[r²SCAN] rhombohedral CMo2Tc in No. 166, spin-orbit: if heavy: ω_log (r2SCAN, with any SOC correction) = 13.7 meV, clean-limit λL (r2SCAN, SOC-corrected where applicable) = 54 nm, ξ_clean (r²SCAN, incl. spin-orbit coupling correction, if any) = 15 nm, r2SCAN pairing gap variation over the Fermi surface, with spin-orbit correction if any = 28 %, r2SCAN λ⟨ω²⟩ with spin-orbit correction where applied = 571 meV², Bc(0 K) = 294 mT
[r2SCAN+rVV10] rhombohedral AuLuTe4Zn2 in No. 160: elastic shear modulus = 19 GPa, Young's modulus (Y) = 52 GPa
[r2SCAN+rVV10] (110)-oriented tetragonal AlTe2Tl surface in No. 140: ionization potential (IP) = 4.7 eV
[Boltzmann equation in PET-MAD, on a structure that the potential relaxed and DFT didn't] monoclinic CdGaGeInN4 in No. 7, temperature: 300: average κL at room temperature (MLIP, BTE) = 32.25 W/(m·K), lattice contribution to the thermal conductivity at room temperature, maximum over all directions (Boltzmann transport, machine-learnt potential) = 33.40 W/(m·K), smallest principal value of the MLIP-based BTE lattice thermal conductivity tensor at room temperature = 31.24 W/(m·K), ratio of maximum to minimum directional lattice thermal conductivity at room temperature from the Boltzmann transport equation with a machine learning interatomic potential = 1.07, MLIP-BTE average κ_lat at room temperature with no isotope scattering = 33.58 W/(m·K), mean relative phonon linewidth at room temperature (BTE, machine-learning potential) = 0.49 %
[strained cells' levels (r2SCAN, without spin-orbit coupling)] trigonal I2MgSb2 in No. 164, temperature: 600, bands: hse06, carriers: holes, doping: 19: deformation potential E_def of the valence band = 3.1 eV
[r²SCAN] cubic As6Mg4Pt6Rh in No. 229: formation energy per atom = -0.6 eV/atom
[HSE06] rhombohedral CdMg6O7 in No. 166: formation energy per atom = -2.5 eV/atom
[r2SCAN+U] monoclinic MoO4Ra in No. 14: bulk modulus B = 36 GPa
[HSE06] Ga3AlN4 in Pmn21: magnetization M = 0.0 μB per atom
[r²SCAN] triclinic La9O24Sc7 in No. 2: bulk modulus B = 158 GPa
[r2SCAN+rVV10] (0001)-oriented trigonal AsGeSe surface in No. 164: surface energy per unit area = 0.1 J m-2
[r2SCAN+rVV10] tetragonal GeMoO6Sr2 in No. 123: maximum local moment m_max = 0.74 Bohr magnetons, volume magnetization μ0M = 0.00 T, absolute value of the spin polarization at EF = 0.00 %, energy advantage of parallel spin alignment over the best alternative arrangement = -77 meV per magnetic atom